Computed values

- wurtzite gallium mononitride, defect pair of a Be interstitial defect and Fe at the Ga position, charge +1, spin 2, about Cs symmetry, nucleus: Ga with 4 N at 1.94 to 1.95 Å, 2.9 Å from the atom with the most spin: HSE06 hybrid DFT (remark: the isotropic part lacks core polarization) isotropic hyperfine parameter a(⁶⁹Ga) 7.36 MHz, dipolar hyperfine coupling T(⁶⁹Ga) (A∥ = A_iso + 2T) 0.85 MHz